First-principles data

Q: What does r²SCAN give for Nb_Mn in triclinic MnCl2Br2 [#2] (substituted fraction x = 1/6)?
A: The cell spin magnetic moment is 16 μB and the maximum local spin moment is 3.810 μB.

Task: estimate the HSE06 result for the (100) face of tetragonal cadmium tin selenide Cd4SnSe5 [#139] (d_slab = 6.0 Å) (remark: doubtful: it includes the strain energy of another functional's geometry).
Answer: surface energy per unit area 0.57 J/m2

Q: What does r²SCAN give for orthorhombic titanium vanadium oxide TiVO4 [#20]?
A: The ΔHf is -2.95 eV atom⁻¹.

Task: estimate the MACE-MPA-0 (machine-learned potential) result for orthorhombic Cr2Pd3Pt3 intermetallic [#69].
Answer: ΔHf -0.19 eV atom⁻¹

Q: What does r²SCAN give for Bi_Sn in monoclinic ordered Sn0.125Ge0.875 [#12] (substituted fraction x = 1/4)?
A: The lattice constant a is 14.26 angstrom, the b is 8.259 angstrom, the unit-cell parameter c is 7.118 angstrom, the mean distance between the dopant and its 4 nearest neighbours is 2.733 angstrom and the volume change per atom is 1.612 %.

Q: What does PBEsol give for W_Ti^{0} (12-fold site) in tetragonal Ti4WIn3 intermetallic [#123] (periodic cell with 32 atoms)?
A: The density of states within about 0.4 eV of the Fermi energy is 0.793 states/eV per atom.

Task: estimate the HSE06 result for Ag substituting for Pd in Pd2B [Pnnm] (1 in 16).
Answer: density of states within about 0.4 eV of the Fermi energy 0.212 states/eV per atom

Q: What does HSE06 give for the (100) surface of Cd2SnGeP4 [I-4] (14.5 Å film)?
A: The calculated lowest direct bandgap is 1.605 eV.

Task: estimate the PBEsol result for C40 titanium disilicide.
Answer: density of states within about 0.2 eV of the Fermi energy 0.419 states/eV per atom

Task: estimate the PBEsol result for V_O^{0} (next to 1 Mn, 3 Na and 2 Sn) in monoclinic sodium manganese tin oxide Na2MnSnO4 [#10] (periodic cell with 32 atoms).
Answer: density of states within about 0.4 eV of the Fermi energy 0.182 states/eV per atom, spin polarisation in the vicinity of the Fermi level 72.88 %, cell spin magnetic moment 18.02 μB and maximum local spin moment 4.136 μB

Task: estimate the EAM (force field) result for the (110) face of tetragonal MoPt5Cu4 intermetallic [#123] (d_slab = 5.8 Å).
Answer: surface energy per unit area 2.39 J/m2

Q: What does MS0 give for Sb_Hf^{0} in hexagonal lanthanum hafnium antimonide La3HfSb5 [#193] (36-atom supercell, elemental reference states) (remark: doubtful: it includes the strain energy of another functional's geometry)?
A: The defect formation energy is 2.57 eV.